DFT results

KMg4PAs2 (space group No. 123)
functional: GGA-PBEsol
atomic volume: 24.3 Å³/atom

C3BrN (space group P21/m), at 2 GPa
functional: PET-MAD-S 1.6+D3(BJ) (machine-learned potential)
remark: without LO-TO splitting
top zone-centre optical mode: 2313 1/cm

La2TeH4 (space group No. 166)
functional: ωB97X
atomic volume: 17.2 Å³/atom

L12 TaRh3
functional: HSE
remark: doubtful: it includes the strain energy of another functional's geometry
formation enthalpy: -0.80 eV/atom

LiAg2Si (space group Fm-3m)
functional: r2SCAN+rVV10
atomic volume: 14.9 Å³/atom

NaAcSbH (space group No. 187)
functional: MACE-MPA-0 (machine-learned potential)
atomic volume: 23.3 Å³/atom

MgTiRuIr (space group F-43m), -1% biaxial strain in the (111) plane
functional: PET-MAD-S 1.6 (machine-learned potential)
remark: without LO-TO splitting
top zone-centre optical mode: 338 1/cm

Sn3S5Se (space group R3)
functional: r2SCAN+SOC
conduction-band effective mass: 0.42 m₀

NaSr2NSe (space group No. 123)
functional: LMBJ
remark: doubtful
directionally averaged hole effective mass (harmonic mean): 0.575 m₀

rock-salt strontium oxide (space group No. 225)
functional: TM
formation enthalpy: -2.83 eV/atom
expt.: formation enthalpy -592 kJ/mol, or -3.07 eV/atom (298 K)

Hf2AuC (hafnium gold carbide) (space group No. 160)
functional: r2SCAN+SOC
formation enthalpy: -0.78 eV/atom

Ni2In-type calcium hydride, input structure in space group P63/mmc
functional: WC
calculated band gap E_g: 0.46 eV

TiRu2Ge (space group Fm-3m), +3.6% shear strain between [110] and [001]
functional: HSE
remark: doubtful
calculated band gap E_g: 0.45 eV

Ti3Sn intermetallic (space group No. 221), under uniaxial strain of -0.5% in the [111] direction
functional: HSEsol
minimum optical phonon frequency ω_min at the Γ point (imaginary modes negative): 132.5 1/cm

MgZn4Se3Te2 (space group Cm), -1% biaxial strain in the (001) plane
functional: r²SCAN
energy relative to the unstrained structure: 1.347 meV per atom
half-trace of the in-plane stress tensor (compression negative): -0.846 GPa

TaW2S4 (tantalum tungsten sulfide) (space group No. 12), constrained to the VW2S4 lattice
functional: GGA-PBEsol
density of states within about 0.2 eV of the Fermi energy: 0.391 states/eV per atom